First-principles data

formula; system; method; remark; result
unmodified copper (100); ordered monolayer of the thiol C12H10S (R-SH → RS* + ½ H2, R = biphenyl-4-yl), 3.94 molecules per nm², 2 per cell; optB88-vdW on rev-vdW-DF2 geometries; "not checked against measurements; without the metal adatoms that real thiolates bind"; per-molecule reaction energy ΔE_r (from the uncoated surface and gaseous reactant, ΔE_r < 0 favorable) -2.33 eV
bare α-Al₂O₃(0001) slab; ordered monolayer of the carboxylic acid C13H26O2 (R-COOH → RCOO* + H*, R = dodecyl, H* on a surface anion), 2.56 molecules per nm², 1 per cell; BEEF-vdW on rev-vdW-DF2 geometries; not checked against measurements; per-molecule reaction energy ΔE_r (from the uncoated surface and gaseous reactant, ΔE_r < 0 favorable) -2.93 eV
bare monoclinic HfO2(-111); ordered monolayer of the phosphonic acid C4H11O3P (R-PO(OH)2 → RPO3H* + H*, R = butyl, H* on a surface anion), 4.58 molecules per nm², 2 per cell; rev-vdW-DF2; "not checked against measurements; a proton has passed between the heads, so the equation gives their average form"; "per-molecule reaction energy ΔE_r (from the uncoated surface and gaseous reactant, ΔE_r < 0 favorable) -2.98 eV; area-normalized reaction energy with respect to the uncoated substrate and the vapor (negative values favorable) -13.6 eV/nm²"
bare monoclinic WO3(001); ordered monolayer of the carboxylic acid C12H24O2 (R-COOH → RCOO* + H*, R = undecyl, H* on a surface anion), 3.69 molecules per nm², 2 per cell; rev-vdW-DF2; "not checked against measurements; protons moved, so the layer isn't quite the equation's product"; "per-molecule reaction energy ΔE_r (from the uncoated surface and gaseous reactant, ΔE_r < 0 favorable) -2.14 eV; area-normalized reaction energy with respect to the uncoated substrate and the vapor (negative values favorable) -7.9 eV/nm²"
unfunctionalized Cu₂O(111); ordered monolayer of the carboxylic acid C7H5F9O2 (R-COOH → RCOO* + H*, R = 1H,1H,2H,2H-perfluorohexyl, H* on a surface anion), 2.15 molecules per nm², 2 per cell; rev-vdW-DF2; "not checked against measurements; a non-stoichiometric surface may be more stable; protons moved, so the layer isn't quite the equation's product; includes a rearrangement of the surface"; "per-molecule reaction energy ΔE_r (from the uncoated surface and gaseous reactant, ΔE_r < 0 favorable) -1.95 eV; area-normalized reaction energy with respect to the uncoated substrate and the vapor (negative values favorable) -4.2 eV/nm²"
bare (101) surface of anatase TiO₂; ordered monolayer of the carboxylic acid C13H10O2 (R-COOH → RCOO* + H*, R = biphenyl-4-yl, H* on a surface anion), 5.17 molecules per nm², 2 per cell; rev-vdW-DF2; "not checked against measurements; protons moved, so the layer isn't quite the equation's product"; "per-molecule reaction energy ΔE_r (from the uncoated surface and gaseous reactant, ΔE_r < 0 favorable) -1.45 eV; area-normalized reaction energy with respect to the uncoated substrate and the vapor (negative values favorable) -7.5 eV/nm²"
unmodified ruthenium (0001); ordered monolayer of the amine C12H27N (R-NH2 → RNH2*, R = dodecyl), 4.54 molecules per nm², 2 per cell; r2SCAN+rVV10 on rev-vdW-DF2 geometries; not checked against measurements; "per-molecule reaction energy ΔE_r (from the uncoated surface and gaseous reactant, ΔE_r < 0 favorable) -2.12 eV; bare-substrate work function 5.16 eV"
unmodified molybdenum (110); ordered monolayer of the phosphonic acid C18H39O3P (R-PO(OH)2 → RPO3H* + ½ H2, R = octadecyl), 4.77 molecules per nm², 1 per cell; optB88-vdW on rev-vdW-DF2 geometries; not checked against measurements; per-molecule reaction energy ΔE_r (from the uncoated surface and gaseous reactant, ΔE_r < 0 favorable) -5.06 eV
unmodified tungsten (110); ordered monolayer of the amine C12H27N (R-NH2 → RNH2*, R = dodecyl), 4.04 molecules per nm², 2 per cell; rev-vdW-DF2; not checked against measurements; "per-molecule reaction energy ΔE_r (from the uncoated surface and gaseous reactant, ΔE_r < 0 favorable) -2.08 eV; area-normalized reaction energy with respect to the uncoated substrate and the vapor (negative values favorable) -8.4 eV/nm²; bare-substrate work function 5.12 eV"
(101) face of α-cristobalite (SiO₂) bearing 4.9 single silanol groups per square nanometre; ordered monolayer of the aminosilane C10H17NSi (O-H* + R-SiMe2(NMe2) → O-SiMe2R* + HNMe2, R = phenyl), 2.45 molecules per nm², 2 per cell; rev-vdW-DF2; not checked against measurements; "per-molecule reaction energy ΔE_r (from the uncoated surface and gaseous reactant, ΔE_r < 0 favorable) -1.01 eV; area-normalized reaction energy with respect to the uncoated substrate and the vapor (negative values favorable) -2.5 eV/nm²"
adsorbate-free monoclinic ZrO₂(-111) surface; ordered monolayer of the thiol C12H10S (R-SH → RS* + H*, R = biphenyl-4-yl, H* on a surface anion), 2.25 molecules per nm², 1 per cell; optB88-vdW on rev-vdW-DF2 geometries; not checked against measurements; per-molecule reaction energy ΔE_r (from the uncoated surface and gaseous reactant, ΔE_r < 0 favorable) -2.50 eV